DFT results

Crystal, Space group, System, Functional, Remark, Result
SiGe3H, -, sheet, HSE06, -, "calculated direct gap E_g,dir 1.064 eV"
ordered YCI₀.₇₅Br₀.₂₅, -, two-dimensional crystal, PBE, doubtful: it includes the strain energy of another functional's geometry, formation energy from the elements -1.0 eV per atom
CuSe₂, Pnnm, -, PBE+D3(BJ), -, density of states within about 0.4 eV of the Fermi energy 0.493 states/eV per atom
ordered Mg₀.₅Zn₀.₅O, R3̄m, -, PBE+D3(BJ), -, formation energy from the elements -2.2 eV per atom
ordered Mg₀.₅Zn₀.₅S₀.₅Se₀.₅, P3m1, "Sb_S (next to 4 Zn), 1 in 12", PBE, "doubtful: the moment doesn't fit the electron count, so bands are partly filled on this k-mesh", net spin magnetisation per cell 0.559 Bohr magnetons; highest spin moment of any atom 0.102 Bohr magnetons
ScInO₃, R3̄, -, MACE-MPA-0 (machine-learned potential), -, formation energy from the elements -2.7 eV per atom
wurtzite HgTe(101̄0), -, 4.0 Å film, PBEsol, -, average nearest-neighbor distance ⟨d_NN⟩ 2.752 angstrom; extent of the slab's atomic coordinates along the surface normal 2.086 angstrom; separation of the closest pair of atoms 2.752 angstrom
Ga₅Al₃N₃Sb₅, P3m1, -, PBE+D2, -, density of states within about 0.4 eV of the Fermi energy 0.213 states/eV per atom
TaWN2, Imm2, "neutral Ta-on-W antisite, 32-atom cell", PBE, -, average outward displacement of the defect's nearest neighbors 0.006 angstrom; largest host-atom relaxation distance 0.011 angstrom
NiCu₂, Fm3̄m, "Mn_Ni, 1 in 8", r²SCAN, -, energy of substitution -0.1 eV
SrTe, -, "(001)-oriented film, about 13 Å thick", r²SCAN, -, ionization energy 4.7 eV
LaRu2Si2, I4/mmm, "neutral Si vacancy, 25-atom cell", r²SCAN, -, density of states within about 0.4 eV of the Fermi energy 0.582 states/eV per atom